ωB97X-D3(BJ) predicts that gaseous Mo(OH)2I2 has a μ of 1.57 D.
rev-vdW-DF2 predicts that EtI adsorbed on bare Co(0001) (coverage 1.19 per nm², reacted: split into C2H5 (on Co) and I (on Co), 1 I-C bond opened) (remark: the same calculation in r2SCAN+rVV10 missed its lab check; other products may be lower) has a ΔE$_{ads}$, reactive, from the gas phase (exothermic < 0) of -2.32 eV.
LAK ΔSCF on r2SCAN geometries predicts that an O atom (neighbours Zn at 1.86 Å (which has 4 O), In at 2.11 Å (5 O), In at 2.17 Å (3 O); 2.92 Å from the defect) at an O vacancy holding one H (charge -1; as H on metal; the missing O was bonded to 2 In, 1 Ga and 1 Zn; nearest metals Zn at 2.1 Å, Ga at 2.2 Å, In at 2.6 Å, Ga at 3.2 Å and In at 3.2 Å) in low-density non-crystalline InGaZnO$_4$ (mass density 4.75 g/cm³) (remark: not checked against measurements; a learned potential made the glass; it may ionize in a larger cell; metals trap two of the electrons, and in HSE06 such forms are almost never as stable as charge +1; includes a lasting rearrangement of the glass; without the cell's charged background, about 0.2 eV higher per unit of positive charge) has a core-electron binding energy shift ΔCEBE of O 1s from the O mean in the defect-free film of -1.40 eV.
ωB97M-V//ωB97X-D3(BJ) predicts that anion dissociation (AsH$_2$(SiH$_3$)⁻ → AsH(SiH$_3$) + H⁻, gas phase) (remark: not checked against measurements; the ion is at best metastable) has a D(0 K) of 1.87 eV.
r2SCAN+rVV10 gives a Si atom (in C4H15HfN2O3Si; bonded to H, O and 2 N) of the adsorbed product of the step Hf-O-H* + SiH(NMe2)3 → Hf-O-SiH(NMe2)2* + HNMe2 (earlier: HfCl4 binds at O-H and loses Cl as HCl, then H2O replaces the grafted group's Cl with OH, releasing HCl (three times)) on hydroxylated α-cristobalite SiO$_2$(101) (single silanols, 4.9 OH/nm²) (coverage 0.61 per nm²) (remark: the product may have lower forms) a silicon–hydrogen bond length of 1.48 angstrom, a silicon–oxygen bond length of 1.62 angstrom, a length of the shortest silicon–nitrogen bond of 1.69 angstrom, a longest Si–N bond of 1.80 angstrom and a z − z(top heavy atom of the adsorbate-free surface) of 2.8 angstrom.
DFT (LDA) gives BaTiO$_3$ perovskite ((110) film at +2% biaxial strain, space group Cm, pseudocubic axes a ≤ b) (remark: the same calculation in r2SCAN+rVV10 missed its lab check; the cell is polar, so this may be a frozen ferroelectric's response; r2SCAN+rVV10 missed a lab check of how strain shifts anatase's soft mode) a wavenumber of the soft transverse optical phonon polarised along a of 151 cm⁻¹, a soft-mode wavenumber along b of 151 cm⁻¹, a soft-mode frequency ω$_s$ in the c direction of 151 cm⁻¹, a soft-mode fraction of the ionic dielectric constant along a of 0.13, a ratio of the soft-mode dielectric strength to the ionic permittivity along b of 0.13 and a Δε$_{soft}$/ε$_{ion}$ along c of 0.11.
DFT (r2SCAN) predicts that an O atom (bonded to 2 In and 1 Ga at 1.82 to 2.14 Å) in amorphous ternary oxide containing indium and gallium in a mole ratio of 1 to 5 (defect-free, quenched sample 1) (remark: such values missed their lab check; a learned potential made the glass) has a nuclear quadrupole coupling constant C_Q of ¹⁷O of 3.19 MHz and an electric-field-gradient (EFG) asymmetry η of 0.73.
DD-PBE0 on r2SCAN geometries gives one extra Sn atom in 7% F fluorosilicate glass (SiOF) (mean over cells' lowest sites) (remark: not checked against measurements; the glass is a bond-switching model) a (2+/1+) defect level above the top of the valence band of 4.99 eV and a (1+/0) defect level above the top of the valence band of 6.84 eV.
PW6B95-D3(BJ)//ωB97X-D3(BJ) gives the gas-phase oxidative addition Ru(Me-amd)2(CO) + HCl → RuH(Me-amd)2Cl(CO) (Me-amd: N,N'-dimethylacetamidinate) (remark: the same calculation in ωB97M-V missed its lab check on transition metals' reaction enthalpies; a species has a lower, rearranged form) a ΔH$_r$(T = 298 K) of -59.2 kJ mol⁻¹.
transition-state theory on r2SCAN+rVV10 predicts that RuO4 adsorbed on a full inhibitor layer of butyltrihydroxysilane (bound by Si(nBu)(OH)3 + NH2* → SiC4H11O3* + NH3; 3.4 per nm²) on a-Si$_3$N$_4$ slab terminated by NH$_2$ (4.3 nm⁻²) and NH (4.3 nm⁻²) (1.16 nm² cell, gas at 10 Pa) (remark: not checked against measurements; one patch of a glass that a learned potential made; the slab has a lower form; with estimated vibrations) has a log10(θ) at adsorption-desorption equilibrium for the intact molecule, 250 °C, reactions ignored of -8.0.
DFT (r2SCAN) gives an O atom (bonded to 2 Ga and 2 Zn; 3.07 Å from the defect) at interstitial H (charge -1; as H on metal; nearest metals Zn at 1.7 Å, Zn at 1.7 Å, In at 3.0 Å, In at 3.2 Å and Ga at 3.3 Å) in amorphous In-Ga-Zn-O (In:Ga:Zn = 3:1:2) (remark: such values missed their lab check; a learned potential made the glass; the structure isn't a minimum in HSE06; usually not the lowest form at this charge; includes a lasting rearrangement of the glass; the sign means little, as η is near 1) a nuclear quadrupole coupling constant C_Q of ¹⁷O of -2.13 MHz and an electric-field-gradient (EFG) asymmetry η of 0.96.
CCSD(T)//ωB97X-D3(BJ) predicts that electron-impact cracking of YBr$_2$ gas to YBr⁺ + Br + 2e⁻ (remark: not checked against measurements) has a minimum energy thermochemically required for the reaction at 0 K of 10.80 eV.
DFT (LDA) gives ZrO$_2$:Pb (6.25 cat%) in the monoclinic P21/c phase with compensating V_O on 3.12% of sites (stress-free, one quasi-random Zr30Pb2O62 cell) (remark: not checked against measurements) a shortest edge length of the pseudo-cubic unit cell of 5.091 angstrom, an intermediate-length cell edge in the pseudocubic setting of 5.176 angstrom and a longest edge of the pseudocubic cell of 5.277 angstrom.
CCSD(T)//PBE0-D3(BJ) predicts that the gas-phase reaction Al(CH3CH(CH2)CH3)2(acac) → AlH(CH3CH(CH2)CH3)(acac) + CH3C(CH2)CH3 (acac: acetylacetonate) (remark: the same calculation in ωB97M-V missed its lab check) has a ΔH$_r$(T = 298 K) of 104.2 kJ mol⁻¹.
r2SCAN+rVV10 predicts that AlN(10-10), with one OH on each top Al and one H on each top N, after adsorbing 8.6 HF per nm² (0.93 nm² cell) (remark: a rebuilt layer, which a real surface needn't reach; the starting surface has a lower form) has a q_F from Bader charge analysis, averaged over added F with 2 Al in the first coordination shell of -0.91 e and an average F-Al distance for added F with 2 bonded Al neighbors of 1.970 angstrom.
ωB97M-V/C-PCM//B3LYP-D4 predicts that the aqueous cleavage of the Si-Si bond of Si(BH3⁻)(SiH3)(OH)-SiH3 (a cluster model of silicon with boron) by F⁻ (3 further explicit waters, etchant at 1 mol/L, direct path with no adduct) (remark: this method missed its lab check; continuum solvation is poor at so high a charge) has a reactant-complex free energy at 25 °C, referenced to the free reactants of 26.7 kJ mol⁻¹, a free energy ΔG at 25 °C of the first activated complex, in which Si-F forms as Si-Si breaks, taking the separated reactants as zero of 76.7 kJ mol⁻¹, a free energy at 25 °C of the bond-cleaved intermediate with a new group on the centre, relative to the isolated reactants of 39.6 kJ mol⁻¹, a G(TS2) − G(separated reactants) for H transfer at 25 °C of 52.3 kJ mol⁻¹ and a ΔG of the product complex vs. separated reactants (25 °C) of -36.9 kJ mol⁻¹.
RPBE//rev-vdW-DF2 predicts that the Ir(c-CCHCHCHCH)(CO)$_2$ adsorbate on the (211) facet of Ir (remark: the same calculation in rev-vdW-DF2 missed its lab check) has a formation energy referenced to solid Ir and gas-phase CH$_4$, H$_2$O and H$_2$ of 7.90 eV.
scalar-relativistic Hartree-Fock predicts that an isolated pair of neutral As and Tl atoms (lowest electronic state found, relative to the separate atoms) (remark: not checked against measurements) has an interaction potential at an internuclear distance of 0.8 Å of 594.1 eV, an interaction potential at an internuclear distance of 0.9 Å of 366.4 eV and an interaction potential at an internuclear distance of 1 Å of 227.3 eV.
transition-state theory with Eckart tunneling on ωB97M-V//ωB97X-D3(BJ) gives the metathesis reaction Al(CH$_3$)$_2$Cl(g) + SiH$_3$N(CH$_3$)$_2$(g) → Al(N(CH$_3$)$_2$)(CH$_3$)Cl(g) + SiH$_3$CH$_3$(g) (remark: not checked against measurements; overstated, as the saddle lies below the reactants) a common logarithm of the limiting high-pressure reaction probability per collision at 100 °C of -8.7, a common logarithm of the limiting high-pressure reaction probability per collision at 200 °C of -8.4, a common logarithm of the limiting high-pressure reaction probability per collision at 300 °C of -8.2 and a common logarithm of the limiting high-pressure reaction probability per collision at 400 °C of -8.0.
harmonic transition-state theory on RPBE//rev-vdW-DF2 gives the elementary step SiCl$_2$N(C(CH$_3$)(NCH$_3$))(CH$_3$)* → SiCl$_2$* + Me-amd* on CsCl-structured RuSi(110) with mixed Ru/Si termination (Me-amd: N,N'-dimethylacetamidinate) a log10 of the rate constant of the forward reaction in s⁻¹ at 200 °C of 7.6, a log10 of the rate constant of the forward reaction in s⁻¹ at 300 °C of 8.5 and a log10 of the rate constant of the forward reaction in s⁻¹ at 400 °C of 9.1.
RPBE//rev-vdW-DF2 gives the H-elimination step BH$_2$N(C(CH$_3$)(NCH$_3$))(CH$_3$)(ad) → BHN(C(CH$_3$)(NCH$_3$))(CH$_3$)(ad) + H(ad) on Ni(111) (remark: not checked against measurements) a ΔE of reaction with adsorbates at infinite separation of -0.39 eV.
harmonic transition-state theory on optB88-vdW//rev-vdW-DF2 gives AlH(CH$_3$)* → AlH* + CH$_3$* on Al/Co-terminated CoAl(110) (remark: the same calculation in rev-vdW-DF2 missed its lab check on barriers) a log10 of the rate constant of the forward reaction in s⁻¹ at 200 °C of -4.3, a log10 of the rate constant of the forward reaction in s⁻¹ at 300 °C of -1.4, a log10 of the rate constant of the forward reaction in s⁻¹ at 400 °C of 0.6 and a log10 of the reverse rate coefficient in s⁻¹ per surface site at 300 °C, for unit coverages of the reacting species of 5.6.
r2SCAN-D4//ωB97X-D3(BJ) predicts that the gas-phase dissociative electron attachment e⁻ + SnCpCl3 → SnCpCl2 + Cl⁻ (remark: not checked against measurements) has a minimum energy thermochemically required for the reaction at 0 K of -0.09 eV.
RPBE//rev-vdW-DF2 gives an adlayer of SiH3 on Si-terminated PtSi(011) (axes b < a < c) (1.58 nm² cell) (remark: not checked against measurements) an E$_{form}$ per adsorbate (mean, 7.6 nm⁻², reference states SiH$_4$(g), H$_2$(g)) of 0.08 eV, an E$_{form}$ per adsorbate (mean, 8.9 nm⁻², reference states SiH$_4$(g), H$_2$(g)) of 0.37 eV and an E$_{form}$ per adsorbate (mean, 10.1 nm⁻², reference states SiH$_4$(g), H$_2$(g)) of 0.64 eV.
rev-vdW-DF2//r2SCAN+rVV10 gives methoxytrimethylsilane adsorbed on bare W(110) surface (1.13 nm² cell) (remark: this method missed its lab check on desorption) a molecular adsorption energy, E(surface + molecule) − E(surface) − E(molecule) of -0.83 eV.
rev-vdW-DF2 predicts that HBr* on γ-TiAl(110) with Al termination (remark: this method missed its lab check on binding energies) has an adsorption Gibbs free energy ΔG$_{ads}$(T, p) at T = 200 °C and p = 10 Pa, harmonic approximation of 0.70 eV, an adsorption Gibbs free energy ΔG$_{ads}$(T, p) at T = 300 °C and p = 10 Pa, harmonic approximation of 0.91 eV and an adsorption Gibbs free energy ΔG$_{ads}$(T, p) at T = 400 °C and p = 10 Pa, harmonic approximation of 1.11 eV.
r2SCAN+rVV10//rev-vdW-DF2 gives SiH(ads) on δ-Ni$_2$Si(100), Ni termination, axes chosen so that b < a < c (1.05 nm² cell) (remark: not checked against measurements; the surface itself rearranges; at best metastable in rev-vdW-DF2) an E$_{form}$ per adsorbate (mean, 17.2 nm⁻², reference states SiH$_4$(g), H$_2$(g)) of -0.16 eV.
r2SCAN with HSE06 band edges gives a Cu substitutional on Zr in m-ZrO$_2$ (with the pure elements as reservoirs) (remark: not checked against measurements) a formation energy (E$_F$ = E$_g$/2) of 9.80 eV and a lowest-formation-energy charge state at midgap of -2 e.
PBE0-D3(BJ)//ωB97X-D3(BJ) gives the gas-phase ion-pair formation e⁻ + isoprene → CH2CHCCH2⁺ + CH3⁻ + e⁻ (parent molecule: 2-methyl-1,3-butadiene) (remark: not checked against measurements) a minimum energy thermochemically required for the reaction at 0 K of 11.36 eV.
r2SCAN-D4//ωB97X-D3(BJ) predicts that the gas-phase protolysis CoCp2 + HI → CoCpI + CpH (remark: the same calculation in ωB97M-V missed its lab check on activation energies) has an activation enthalpy ΔH‡ at 298 K (quartet pathway, relative to isolated reactants) of 84.3 kJ mol⁻¹.
rev-vdW-DF2 gives the reaction Al(hfac)(CH3)* → Al(hfac)* + CH3* on Ru(0001) (hfac: hexafluoroacetylacetonate) (remark: this method puts whole depositions too far uphill) a ΔE of reaction with adsorbates at infinite separation of 0.13 eV.
RPBE//rev-vdW-DF2 predicts that H atom transfer from adsorbed CCHC to the Al-terminated Al$_3$Ti(110) surface, leaving CCC* (remark: not checked against measurements) has a ΔE of reaction with adsorbates at infinite separation of 0.00 eV.